Simulation summary

AM05 gives neutral v_B in NbVB (space group I4/mmm, tetragonal) (30-atom cell, from the pure elements) (remark: doubtful: it includes the strain energy of another functional's geometry) a defect formation energy of 3.6 eV. HSE06 hybrid DFT predicts that neutral V_Co in Y2Co2Ga (space group P4/mbm, tetragonal) (30-atom cell, from the pure elements) (remark: doubtful: it includes the strain energy of another functional's geometry) has a defect formation energy of -0.2 eV. r2SCAN+SOC gives neutral V_Ba in BaSrPdAg (space group F-43m, cubic) (32-atom cell, from the pure elements) a defect formation energy of 1.9 eV. mBEEF gives neutral Se_i in BiSeO3Cl (space group P212121, orthorhombic) (24-atom cell, from the pure elements) (remark: doubtful: it includes the strain energy of another functional's geometry) a defect formation energy of 1.8 eV. HSE06 hybrid DFT gives neutral V_Al (next to 4 Ni) in NiAg2Al4 (space group I4mm, tetragonal) (35-atom cell, from the pure elements) (remark: doubtful: it includes the strain energy of another functional's geometry) a defect formation energy of 1.2 eV. BLYP gives a neutral Ti-on-Rh antisite in YTi2Rh2 (space group I4/mmm) (25-atom cell, from the pure elements) (remark: doubtful: it includes the strain energy of another functional's geometry) a defect formation energy of 2.8 eV. MACE-MPA-0 (machine-learned potential) predicts that a neutral copper-on-boron antisite defect (site 2 of 4) in Li6CuB4O10 (space group P1, triclinic) (42-site supercell, all Δμ = 0 relative to the elemental phases) has a defect formation energy of 6.4 eV. HSE06 hybrid DFT predicts that neutral Ir_Ag in Ru6IrAg (space group P4/mmm, tetragonal) (32-atom cell, from the pure elements) (remark: doubtful: it includes the strain energy of another functional's geometry) has a defect formation energy of -2.7 eV. PET-OMat-S (machine-learned potential) gives a neutral Cu interstitial in SnSi3 (space group Cm) (40-atom cell, Sn-rich) a defect formation energy of 1.0 eV. DFT (PBEsol) gives neutral V_Sn (site 1 of 3) in HfSn3S8 (space group Pm, monoclinic) (24-atom cell, from the pure elements) (remark: doubtful: it includes the strain energy of another functional's geometry) a defect formation energy of 3.7 eV. r2SCAN+rVV10 predicts that a neutral N vacancy in TiV2N (space group P4/nmm) (32-atom cell, from the pure elements) has a defect formation energy of 4.1 eV. HSE06 hybrid DFT gives neutral Sc_Ni in ScNi2Au (space group P4/mmm, tetragonal) (32-atom cell, from the pure elements) (remark: doubtful: it includes the strain energy of another functional's geometry) a defect formation energy of 1.4 eV.